Task: estimate the RPBE//rev-vdW-DF2 result for Ni(tmeda)Cl2 adsorbed on Ni/Si-terminated NiSi(111) precovered with 5.2 CH3 per nm² (1.54 nm² cell, tmeda: tetramethylethylenediamine) (remark: the same calculation in rev-vdW-DF2 missed its lab check on clean surfaces; it may split as it lands; may be bound too weakly, as this method favours another spin; it binds differently on the clean surface).
Answer: weakening of adsorption relative to the clean surface (positive if weaker) 1.16 eV

Task: estimate the r²SCAN+rVV10//rev-vdW-DF2 result for Al(N(CH3)2)3 adsorbed on Al-terminated θ-CuAl2(001) precovered with 6.6 I per nm² (supercell area of 1.83 nm²) (remark: the same calculation in rev-vdW-DF2 missed its lab check on clean surfaces; it binds differently on the clean surface).
Answer: weakening of adsorption relative to the clean surface (positive if weaker) 2.11 eV

Q: What does optB88-vdW//rev-vdW-DF2 give for Rh(acac)(CO)₂ adsorbed on Rh(211) precovered with 7.9 O per nm² (1.78 nm² cell, acac: acetylacetonate) (remark: the same calculation in rev-vdW-DF2 missed its lab check on clean surfaces; the surface itself rearranges; an adsorbed state may be short-lived; it binds differently on the clean surface)?
A: The weakening of adsorption relative to the clean surface (positive if weaker) is 2.22 eV.

Task: estimate the RPBE//rev-vdW-DF2 result for Ti(CH3)Cl3 adsorbed on Si-terminated C54-TiSi2(111) precovered with 5.9 I per nm² (1.36 nm² cell) (remark: the same calculation in rev-vdW-DF2 missed its lab check on clean surfaces; an adsorbed state may be short-lived; the layer has a lower arrangement that the search missed; it binds differently on the clean surface).
Answer: weakening of adsorption relative to the clean surface (positive if weaker) 0.38 eV

Task: estimate the RPBE//rev-vdW-DF2 result for HCHO adsorbed on Ru(0001) precovered with 3.1 Me-amd per nm² (1.59 nm² cell, Me-amd: N,N'-dimethylacetamidinate) (remark: the same calculation in rev-vdW-DF2 missed its lab check on clean surfaces; the clean surface's cell may differ in width).
Answer: weakening of adsorption relative to the clean surface (positive if weaker) 0.54 eV

Task: estimate the optB88-vdW//rev-vdW-DF2 result for NH3 adsorbed on Mo(321) precovered with 1.2 PhEt per nm² (1.67 nm² cell, PhEt: ethylbenzene) (remark: the same calculation in rev-vdW-DF2 missed its lab check on clean surfaces; the clean surface's cell may differ in width).
Answer: weakening of adsorption relative to the clean surface (positive if weaker) 0.16 eV

Q: What does r²SCAN+rVV10//rev-vdW-DF2 give for Ni(CH₂CHCH₂)₂ adsorbate on delta-Ni₂Si(100) indexed with b < a < c, Ni termination, precovered with N(CH₃)₂ at 2.9 nm⁻² (supercell area of 1.05 nm²) (remark: the same calculation in rev-vdW-DF2 missed its lab check on clean surfaces; the layer rearranges into a higher form than its reference, and a lower one may exist; an adsorbed state may be short-lived; it binds differently on the clean surface)?
A: The weakening of adsorption relative to the clean surface (positive if weaker) is 1.59 eV.

Task: estimate the r²SCAN+rVV10//rev-vdW-DF2 result for SiH3Cl adsorbed on Si-terminated TaSi2(10-12) precovered with 15.7 F per nm² (1.53 nm² cell) (remark: the same calculation in rev-vdW-DF2 missed its lab check on clean surfaces; the surface itself rearranges; the layer rearranges into a lower form than its reference; an adsorbed state may be short-lived; it may split as it lands; the layer has a lower arrangement that the search missed; the search may have missed a lower arrangement of the layer; may include a further rebuilding of the surface; it binds differently on the clean surface).
Answer: weakening of adsorption relative to the clean surface (positive if weaker) 0.64 eV

Task: estimate the rev-vdW-DF2 result for SiH₃N(CH₃)₂ on the Si-terminated IrSi(011) surface (axes b < a < c) with a precoverage of 7.6 Si per nm² (supercell area of 1.57 nm²) (remark: this method missed its lab check on clean surfaces; a pose with a barely broken bond is lower; an adsorbed state may be short-lived; it may split as it lands).
Answer: weakening of adsorption relative to the clean surface (positive if weaker) 0.51 eV

Task: estimate the RPBE//rev-vdW-DF2 result for SiH₄ adsorbed on a silicon-terminated CoSi₂(111) slab precovered with 5.4 cobalt atoms per nm² (supercell area of 1.12 nm²) (remark: the same calculation in rev-vdW-DF2 missed its lab check on clean surfaces; an adsorbed state may be short-lived; it may split as it lands; it binds differently on the clean surface).
Answer: weakening of adsorption relative to the clean surface (positive if weaker) -1.23 eV

Task: estimate the r²SCAN+rVV10//rev-vdW-DF2 result for Pt(CH3)3Cp adsorbed on Si-terminated PtSi(011) (axes b < a < c) precovered with 3.8 CH3 per nm² (supercell area of 1.58 nm²) (remark: the same calculation in rev-vdW-DF2 missed its lab check on clean surfaces; it binds differently on the clean surface).
Answer: weakening of adsorption relative to the clean surface (positive if weaker) -0.87 eV

Q: What does optB88-vdW//rev-vdW-DF2 give for HI on Me-amd-precovered Ir(111) (2.5 Me-amd/nm²) (1.61 nm² cell, Me-amd: N,N'-dimethylacetamidinate) (remark: the same calculation in rev-vdW-DF2 missed its lab check on clean surfaces; an adsorbed state may be short-lived; the clean surface's cell may differ in width; it binds differently on the clean surface)?
A: The weakening of adsorption relative to the clean surface (positive if weaker) is -0.02 eV.